crystal; system; method; remark; Hf 4f7/2 core-level shift with respect to the substrate line [eV]; Hf 4f7/2 core-level shift excluding final-state screening, relative to the same line of the substrate [eV]; final-state component of the Hf 4f7/2 CLS (referenced to the substrate line) [eV]
hydroxylated m-HfO2(001) at a bridging OH coverage of 7.6 nm⁻²; "surface Hf atom (bonded to 5 O, and to F of the adsorbate; 1.2 Å below the adsorbate-free surface's top heavy atom) beside reacted XeF2 (split into Xe (with no bond to the surface) and 2 × F (on Hf)), at a coverage of 0.95/nm²"; r2SCAN ΔSCF on r2SCAN+rVV10 geometries; "its lab check passed, but had no case like this; other products may be lower; less sure for a transition metal in a compound"; 0.47; 0.15; 0.32